DFT results

Crystal	Case	Method	Remark	Result
reaction Mo((CH3)3CNH)(NH3)* → Mo((CH3)3CNH2)(NH2)* on Mo/N-terminated β-Mo2N(001)	-	r2SCAN+rVV10//rev-vdW-DF2	this method puts whole depositions too far uphill	energy of reaction with all species adsorbed separately -0.06 eV
Cu (111), bare	reaction Hf(NMe2)4 → C8H23HfN4* + H* (by C-H scission; Hf(NMe2)4 = tetrakis(dimethylamido)hafnium) at a full inhibitor layer of 3-hexyne (bound by hexyne → C6H9* + ½ H2; 2.7 per nm²), cell footprint 1.48 nm²	optB88-vdW//r2SCAN+rVV10	not checked against measurements; a product has no bond to the surface, and might desorb; the inhibitors move aside, over an unknown barrier	reaction energy from the separated reactants to the adsorbed products 0.62 eV
methylated amorphous SiO2 (a model of SiOCH), with 2.8 Si-CH3 and 1.4 OH per nm²	reaction [C2H3O2]* + Ru(C6H6)(chd) → [C2H3O2]Ru(C6H6)* + chd (Ru(C6H6)(chd) = (benzene)(1,3-cyclohexadiene)ruthenium) at a full inhibitor layer of acetic acid (bound by AcOH + OH* → C2H3O2* + H2O; 0.7 per nm²), 1.45 nm² cell	rev-vdW-DF2//r2SCAN+rVV10	not checked against measurements; one patch of a glass that a learned potential made; the separated products may be too high; the slab may have a lower form	ΔE, separated reactants → separated products 3.20 eV
W (110), bare	reaction MoCl5 → MoCl4* + Cl* at a full inhibitor layer of hexafluoroacetylacetone (enol) (bound by Hhfac → C5HO2F6* + ½ H2; 2.0 per nm²), less one molecule per cell,, cell footprint 1.48 nm²	r2SCAN+rVV10	not checked against measurements	reaction energy from the separated reactants to the adsorbed products -6.28 eV
the reaction SiHOH* → OH* + SiH* on Si-terminated hexagonal MoSi2(10-11)	-	optB88-vdW//rev-vdW-DF2	not checked against measurements	energy of reaction with all species adsorbed separately -0.25 eV
clean Si(001)-2x1	reaction NH3(g) → NH2* + H* (dissociative adsorption; NH2 goes to the Si atom and H to the Ge atom) at neighbouring atoms of two dimers in one row (bare Si and bare Ge), cell cross-section 2.36 nm² parallel to the surface	r2SCAN+rVV10	not checked against measurements; a state with two lone dangling bonds may have a lower, spin-polarized form	energy change on going from the separated reactants to the product -1.77 eV
a-SiC:H with 42 at.% H (modeled as Si40C44H60)	reaction Si-H + H2O → Si-OH + H2 of one molecule with one Si-H bond, one typical 1.48 Å bond, first coordination shell of the target Si: 1 × H at 1.48 Å and 3 × C at 1.85, 1.87, 1.89 Å, leaving H 1-fold coordinated by Si	r2SCAN on r2SCAN+rVV10 geometries	the same calculation in r2SCAN+rVV10 missed its lab check on reaction energies; the glass is a bond-switching model	reaction energy (relative to the gas-phase molecule and pristine glass, by-product in the gas phase, negative if exothermic) -0.79 eV
clean GaN (11-20)	reaction In (adatom) + Ga (top layer) → In (top layer) + Ga (adatom) (an adatom's exchange into the top layer), cell cross-section 1.14 nm² parallel to the surface	RPBE//r2SCAN+rVV10	not checked against measurements	energy change of the reaction 1.22 eV
amorphous Si3N4 bearing 4.3 fluorine atoms and 4.3 NH groups per square nanometer	reaction Mo(CO)6 → Mo(CO)5* + CO, cell footprint 1.16 nm²	HSE06-D3(BJ)//r2SCAN+rVV10	not checked against measurements; its edge-sharing tetrahedra may be unusually reactive; one patch of a glass that a learned potential made; the slab has a lower form	reaction energy from the separated reactants to the adsorbed products -0.13 eV; ΔE, separated reactants → separated products 0.15 eV; byproduct desorption energy, E_des 0.28 eV
dissociation of adsorbed CH3CHCH2 into adsorbed CH3CHCH and an adsorbed H atom on Ni-terminated δ-Ni2Si(100) (axes b < a < c)	-	rev-vdW-DF2	not checked against measurements	energy of reaction with all species adsorbed separately 0.47 eV
Si(CH3)2(a) → SiCH3(a) + CH3(a) on the cobalt (0001) surface	-	r2SCAN+rVV10//rev-vdW-DF2	not checked against measurements	energy of reaction with all species adsorbed separately -0.04 eV
elementary step *Al(CH3) + *H → *Al + *CH4 over Mo(110)	-	optB88-vdW//rev-vdW-DF2	this method puts whole depositions too far uphill	energy of reaction with all species adsorbed separately 0.66 eV
CH3N(CH)NH2(a) → CH3NCH(a) + NH2(a) on the nickel (111) surface	-	optB88-vdW//rev-vdW-DF2	not checked against measurements	energy of reaction with all species adsorbed separately -1.41 eV
cyclo[C(CH3)CH2CH2CH2CH2]* + * → cyclo[C(CH3)CH2CH2CH2CH]* + H* over Rh(211)	-	rev-vdW-DF2	not checked against measurements	energy of reaction with all species adsorbed separately -0.68 eV
amorphous Ta2O5 film surface with an areal OH density of 4.7/nm²	reaction [C5H7O2]* + Hf(NMe2)4 → NMe2* + [C5H7O2]Hf(NMe2)3* (Hf(NMe2)4 = tetrakis(dimethylamido)hafnium) at a full inhibitor layer of acetylacetone (enol) (bound by Hacac + OH* → C5H7O2* + H2O; 3.1 per nm²), cell footprint 1.27 nm²	rev-vdW-DF2//r2SCAN+rVV10	not checked against measurements; a product has no bond to the surface, and might desorb; one patch of a glass that a learned potential made; other bonds change too; the slab has a lower form	reaction energy from the separated reactants to the adsorbed products -0.85 eV
reaction TiCpNCl* → TiNCl* + (Cp)* on N/Ti-terminated TiN(100)	-	r2SCAN+rVV10//rev-vdW-DF2	this method puts whole depositions too far uphill	energy of reaction with all species adsorbed separately 1.26 eV
reaction SiH2OCH(CH2N(CH3)2)(CH3)* → dmap* + SiH2* on Ni/Si-terminated NiSi(010) (axes b < a < c)	dmap: 1-dimethylamino-2-propoxide	r2SCAN+rVV10//rev-vdW-DF2	not checked against measurements	energy of reaction with all species adsorbed separately -0.85 eV
amorphous HfO2 film surface with an areal OH density of 6.7/nm²	reaction O-H* + HfCp(NMe2)3 → O-Hf(C5H5)(NMe2)2* + HNMe2 (HfCp(NMe2)3 = (cyclopentadienyl)tris(dimethylamido)hafnium) at a full inhibitor layer of acetic acid (bound by AcOH + OH* → C2H3O2* + H2O; 6.7 per nm²), less one molecule per cell,, cell footprint 1.19 nm²	rev-vdW-DF2//r2SCAN+rVV10	not checked against measurements; a surface atom is drawn up, over an unknown barrier; one patch of a glass that a learned potential made; other bonds change too; the separated products may be too high	ΔE, separated reactants → separated products -0.12 eV
H-transfer step from adsorbed CH3NCH to the Ir(111) surface, CH3NCH* → CH2NCH* + H*	-	RPBE//rev-vdW-DF2	not checked against measurements	energy of reaction with all species adsorbed separately 0.32 eV
reaction cyclo[C(CH2CH3)CH2CH2CHCH]* → EtCpH* + H* on Ru/Si-terminated CsCl-type RuSi(110)	EtCpH: 1-ethylcyclopentadiene	optB88-vdW//rev-vdW-DF2	not checked against measurements	energy of reaction with all species adsorbed separately 0.06 eV
AlH3(N(CH3)3)* decomposition to AlH3* and N(CH3)3* over Ru(0001)	-	rev-vdW-DF2	this method puts whole depositions too far uphill	energy of reaction with all species adsorbed separately 0.56 eV
amorphous TiO2 film surface with an areal OH density of 4.1/nm²	reaction Hf(OtBu)4 → Hf(OtBu)3* + OtBu* (Hf(OtBu)4 = tetrakis(tert-butoxo)hafnium), cell footprint 1.46 nm²	rev-vdW-DF2//r2SCAN+rVV10	not checked against measurements; one patch of a glass that a learned potential made; the product is barely a minimum	reaction energy from the separated reactants to the adsorbed products -1.72 eV
CH3OH* → CH2OH* + H* on the Al-terminated Al3Ta(110) surface	-	rev-vdW-DF2	not checked against measurements	energy of reaction with all species adsorbed separately 0.39 eV
hydroxylated β-Ga2O3(010) with a terminal-OH coverage of 5.8 per nm² and a bridging-OH coverage of 5.8 per nm²	reaction O-H* + Hf(NMe2)4 → O-Hf(NMe2)3* + HNMe2 (first ligand exchange), cell cross-section 1.37 nm² parallel to the surface	HSE06-D3(BJ)//r2SCAN+rVV10	not checked against measurements; other bonds change too	energy of reaction between isolated reactants and isolated products -1.65 eV; reaction energy excluding product desorption (separated reactants to adsorbed products) -2.51 eV; E_des (product) 0.86 eV